HSE06 + spin-orbit coupling predicts that a Mg$_{0.125}$Zn$_{0.875}$O/Cd$_{0.1875}$Zn$_{0.8125}$O heterostructure, pseudomorphic on Cd$_{0.25}$Zn$_{0.75}$O(0001) (remark: this method failed a lab check: barrier for holes) has a hole barrier from the first layer into the second of -0.230 eV.